Crystal & Space group & Method & C44 [GPa] & Voigt-Reuss-Hill Poisson ratio ν_VRH & Polycrystalline longitudinal elastic wave velocity vl [km s⁻¹] & Polycrystalline transverse sound velocity [km s⁻¹] & Debye temperature from elastic constants [K] \\
\hline
NiZnSe2 & R-3m & MACE-MPA-0 (machine-learned potential) & 31.98 & 0.332 & 4.368 & 2.191 & 281.4 \\